Compound  Functional  Remark  Density ρ [g/cc]  Young's modulus of elasticity [GPa]  ⟨CN_cation⟩  Mean nearest-neighbour bond distance [angstrom]  Energy of formation [eV atom⁻¹]
amorphous La₀.₆Zr₀.₄O₁.₅₇₆N₀.₀₈₃  r2SCAN+rVV10  a learned potential made the glass  5.906  93.0  6.36  2.347  -3.58